CmSi3N5 [P212121]
functional: r2SCAN
electrons per atom (filled shells, Cm 6d): 1.3
band centre from the valence band top (filled shells, Cm 6d): -2.40 eV
electrons per atom (filled shells, Cm 5f): 7.1
band centre from the valence band top (filled shells, Cm 5f): -1.80 eV
electrons per atom (filled shells, Si 3p): 1.1
band centre from the valence band top (filled shells, Si 3p): -4.94 eV

Ba4SrAu4 [C2/m]
functional: r2SCAN
electrons per atom (filled shells, Ba 5p): 6.0
band centre from the Fermi level (filled shells, Ba 5p): -14.41 eV
electrons per atom (filled shells, Au 5d): 9.9
band centre from the Fermi level (filled shells, Au 5d): -4.77 eV

IrRhCuS4 [Imma, orthorhombic]
functional: r2SCAN
electrons per atom (filled shells, S 3p): 4.5
band centre from the Fermi level (filled shells, S 3p): -4.15 eV

Al7Zn2Ca3 [R-3m, rhombohedral]
functional: r2SCAN
electrons per atom (filled shells, Zn 3d): 9.9
band centre from the Fermi level (filled shells, Zn 3d): -8.00 eV
electrons per atom (filled shells, Al 3p): 2.7
band centre from the Fermi level (filled shells, Al 3p): -3.18 eV

Al9Rh3Ca2 [Cmcm, orthorhombic]
functional: r2SCAN
electrons per atom (filled shells, Rh 4d): 8.5
band centre from the Fermi level (filled shells, Rh 4d): -2.95 eV
electrons per atom (filled shells, Al 3p): 2.2
band centre from the Fermi level (filled shells, Al 3p): -3.25 eV

Gd4RhCd [F-43m]
functional: r2SCAN
electrons per atom (filled shells, Cd 4d): 9.9
band centre from the Fermi level (filled shells, Cd 4d): -8.83 eV

Zr4Rb5F21 [P21, monoclinic]
functional: r2SCAN
electrons per atom (filled shells, Rb 4p): 6.0
band centre from the valence band top (filled shells, Rb 4p): -6.55 eV
electrons per atom (filled shells, Zr 4d): 1.5
band centre from the valence band top (filled shells, Zr 4d): -2.73 eV
electrons per atom (filled shells, F 2p): 5.6
band centre from the valence band top (filled shells, F 2p): -1.59 eV

Co4ZrGe6 [I-42m, tetragonal]
functional: r2SCAN
electrons per atom (filled shells, Ge 4p): 2.8
band centre from the Fermi level (filled shells, Ge 4p): -4.26 eV

La2CS [R-3m, rhombohedral]
functional: r2SCAN
electrons per atom (filled shells, La 5d): 1.8
electrons per atom (filled shells, La 4f): 0.2
band centre from the Fermi level (filled shells, La 4f): -1.31 eV
electrons per atom (filled shells, C 2p): 3.3
band centre from the Fermi level (filled shells, C 2p): -0.59 eV
electrons per atom (filled shells, S 3p): 4.7

NiAgF6 [R-3, rhombohedral]
functional: r2SCAN+U
electrons per atom (filled shells, Ag 4d): 8.9
band centre from the valence band top (filled shells, Ag 4d): -3.56 eV
electrons per atom (filled shells, Ni 3d): 7.9
band centre from the valence band top (filled shells, Ni 3d): -3.41 eV
electrons per atom (filled shells, F 2p): 5.6
band centre from the valence band top (filled shells, F 2p): -3.05 eV

LaRh2As2 [P4/nmm]
functional: r2SCAN
electrons per atom (filled shells, As 4s): 1.5
band centre from the Fermi level (filled shells, As 4s): -11.86 eV
electrons per atom (filled shells, As 4p): 3.4
band centre from the Fermi level (filled shells, As 4p): -4.20 eV

AlNi14Ge [P4/mmm, tetragonal]
functional: r2SCAN
electrons per atom (filled shells, Ge 4p): 3.1
band centre from the Fermi level (filled shells, Ge 4p): -5.05 eV

CuNiCoGe2 [Pmma, orthorhombic]
functional: r2SCAN
electrons per atom (filled shells, Ge 4s): 1.5
band centre from the Fermi level (filled shells, Ge 4s): -9.47 eV
electrons per atom (filled shells, Ge 4p): 3.0
band centre from the Fermi level (filled shells, Ge 4p): -4.30 eV

kieserite-type MnSeO4·H2O
functional: r2SCAN+U
electrons per atom (filled shells, Mn 3d): 5.1
band centre from the valence band top (filled shells, Mn 3d): -2.17 eV
electrons per atom (filled shells, H 1s): 0.4
band centre from the valence band top (filled shells, H 1s): -8.47 eV
electrons per atom (filled shells, Se 4p): 1.4
band centre from the valence band top (filled shells, Se 4p): -6.80 eV

MnTl2Na2O6 [C2/m, monoclinic]
functional: r2SCAN
electrons per atom (filled shells, Tl 6s): 0.8
band centre from the valence band top (filled shells, Tl 6s): -5.23 eV
electrons per atom (filled shells, Tl 6p): 0.7
band centre from the valence band top (filled shells, Tl 6p): -3.03 eV
electrons per atom (filled shells, Mn 3d): 4.8
band centre from the valence band top (filled shells, Mn 3d): -2.95 eV

MnLiK2Cl5 [Cmc21, orthorhombic]
functional: r2SCAN+U+rVV10
electrons per atom (filled shells, K 3p): 6.0
band centre from the valence band top (filled shells, K 3p): -11.65 eV
electrons per atom (filled shells, Mn 3d): 5.2
band centre from the valence band top (filled shells, Mn 3d): -2.81 eV
electrons per atom (filled shells, Cl 3p): 5.7
band centre from the valence band top (filled shells, Cl 3p): -1.87 eV

LaAu2As2 [I4/mmm]
functional: r2SCAN
electrons per atom (filled shells, As 4s): 1.7
band centre from the Fermi level (filled shells, As 4s): -11.19 eV
electrons per atom (filled shells, As 4p): 3.7
band centre from the Fermi level (filled shells, As 4p): -3.75 eV

PdY2Te [Cmcm, orthorhombic]
functional: r2SCAN+rVV10
electrons per atom (filled shells, Te 5p): 4.5
band centre from the Fermi level (filled shells, Te 5p): -4.00 eV

Nb2ZrSi2 [P4/mbm, tetragonal]
functional: r2SCAN
electrons per atom (filled shells, Zr 4d): 3.1
band centre from the Fermi level (filled shells, Zr 4d): -2.34 eV
electrons per atom (filled shells, Nb 4d): 4.5
band centre from the Fermi level (filled shells, Nb 4d): -2.59 eV
electrons per atom (filled shells, Si 3p): 2.8
band centre from the Fermi level (filled shells, Si 3p): -3.90 eV

La4As2PSe [P2/m]
functional: r2SCAN+rVV10
electrons per atom (filled shells, La 5d): 1.9
electrons per atom (filled shells, La 4f): 0.2
band centre from the Fermi level (filled shells, La 4f): -2.17 eV
electrons per atom (filled shells, As 4s): 1.5
band centre from the Fermi level (filled shells, As 4s): -10.35 eV
electrons per atom (filled shells, As 4p): 3.8

C18H10Cl2N2 [P21/c, monoclinic]
functional: r2SCAN+rVV10
electrons per atom (filled shells, C 2p): 2.7
band centre from the valence band top (filled shells, C 2p): -5.47 eV
electrons per atom (filled shells, H 1s): 0.6
band centre from the valence band top (filled shells, H 1s): -6.85 eV
electrons per atom (filled shells, N 2p): 3.6
band centre from the valence band top (filled shells, N 2p): -6.53 eV

HgGaPaO5 [C2/c]
functional: r2SCAN
electrons per atom (filled shells, Hg 5d): 9.8
band centre from the valence band top (filled shells, Hg 5d): -5.20 eV
electrons per atom (filled shells, Ga 4s): 0.5
band centre from the valence band top (filled shells, Ga 4s): -5.77 eV
electrons per atom (filled shells, Ga 4p): 0.7
band centre from the valence band top (filled shells, Ga 4p): -3.02 eV

AuSbSe [Pca21, orthorhombic]
functional: r2SCAN+rVV10
electrons per atom (filled shells, Se 4p): 4.5
band centre from the valence band top (filled shells, Se 4p): -3.33 eV

Pt2RbS3 [R-3m, rhombohedral]
functional: r2SCAN
electrons per atom (filled shells, Rb 4p): 6.0
band centre from the valence band top (filled shells, Rb 4p): -11.01 eV
electrons per atom (filled shells, Pt 5d): 8.6
band centre from the valence band top (filled shells, Pt 5d): -2.66 eV
electrons per atom (filled shells, S 3p): 4.5
band centre from the valence band top (filled shells, S 3p): -3.31 eV

Mo2PbTl2O8 [R-3m, rhombohedral]
functional: r2SCAN
electrons per atom (filled shells, Pb 6p): 0.7
band centre from the valence band top (filled shells, Pb 6p): -3.28 eV
electrons per atom (filled shells, Mo 4d): 3.5
band centre from the valence band top (filled shells, Mo 4d): -3.92 eV
electrons per atom (filled shells, O 2p): 4.7
band centre from the valence band top (filled shells, O 2p): -2.27 eV

GaIn2Ir [I41/amd, tetragonal]
functional: r2SCAN
electrons per atom (filled shells, Ga 4s): 1.3
band centre from the valence band top (filled shells, Ga 4s): -6.37 eV
electrons per atom (filled shells, Ga 4p): 2.0
band centre from the valence band top (filled shells, Ga 4p): -3.21 eV

GaPdBa [C2/m, monoclinic]
functional: r2SCAN
electrons per atom (filled shells, Ga 4p): 2.5
band centre from the Fermi level (filled shells, Ga 4p): -1.78 eV

In3Zr4Sc2C3 [C2/c, monoclinic]
functional: r2SCAN
electrons per atom (filled shells, Sc 3d): 1.7
band centre from the Fermi level (filled shells, Sc 3d): -1.87 eV
electrons per atom (filled shells, Zr 4d): 2.9
band centre from the Fermi level (filled shells, Zr 4d): -2.27 eV
electrons per atom (filled shells, In 5s): 1.2
band centre from the Fermi level (filled shells, In 5s): -5.02 eV

CaMgZn2O4 [I-42m]
functional: r2SCAN
electrons per atom (filled shells, Zn 3d): 10
band centre from the valence band top (filled shells, Zn 3d): -4.39 eV
electrons per atom (filled shells, O 2p): 5.4
band centre from the valence band top (filled shells, O 2p): -1.85 eV

Nb3PuBa4O12 [Im-3m, cubic]
functional: r2SCAN+U
electrons per atom (filled shells, Ba 5p): 5.9
band centre from the Fermi level (filled shells, Ba 5p): -14.16 eV
electrons per atom (filled shells, Pu 6d): 1.4
band centre from the Fermi level (filled shells, Pu 6d): -5.83 eV
electrons per atom (filled shells, Pu 5f): 5.2
band centre from the Fermi level (filled shells, Pu 5f): -1.32 eV

VZrAt6 [P-31m, trigonal]
functional: r2SCAN+rVV10
electrons per atom (filled shells, Zr 4d): 2.8
band centre from the valence band top (filled shells, Zr 4d): -2.70 eV
electrons per atom (filled shells, V 3d): 3.8
band centre from the valence band top (filled shells, V 3d): -0.83 eV
electrons per atom (filled shells, At 6p): 5.2
band centre from the valence band top (filled shells, At 6p): -2.23 eV

Mn2MgTe4 [Fd-3m, cubic]
functional: r2SCAN+rVV10
electrons per atom (filled shells, Mn 3d): 5.4
band centre from the Fermi level (filled shells, Mn 3d): -3.55 eV
electrons per atom (filled shells, Te 5s): 1.9
band centre from the Fermi level (filled shells, Te 5s): -11.15 eV
electrons per atom (filled shells, Te 5p): 4.8
band centre from the Fermi level (filled shells, Te 5p): -2.71 eV